Computed values

| crystal | system | theory | remark | total ionization cross section at an incident electron energy of 100 eV [Å²] | total ionization cross section at an incident electron energy of 200 eV [Å²] | total ionization cross section at an incident electron energy of 500 eV [Å²] | total ionization cross section at an incident electron energy of 1000 eV [Å²] |
|---|---|---|---|---|---|---|---|
| gaseous HfH2F2 | name: difluorodihydridohafnium | binary-encounter-Bethe (BEB) theory on G0W0 levels//ωB97X-D3(BJ) | not checked against measurements | 7.20 | 6.15 | 3.86 | 2.41 |
| gaseous SnO(OH) | name: hydroxooxotin | binary-encounter-Bethe (BEB) theory on G0W0 levels//ωB97X-D3(BJ) | not checked against measurements | 7.32 | 5.95 | 3.56 | 2.18 |
| gaseous CFCl2Br | name: bromodichlorofluoromethane | binary-encounter-Bethe (BEB) theory on G0W0 levels//ωB97X-D3(BJ) | not checked against measurements | 12.7 | 10.1 | 5.97 | 3.62 |
| gaseous GaMe2(OAc) | name: (acetato)dimethylgallium | binary-encounter-Bethe (BEB) theory on G0W0 levels//ωB97X-D3(BJ) | not checked against measurements | 16.9 | 14.0 | 8.66 | 5.40 |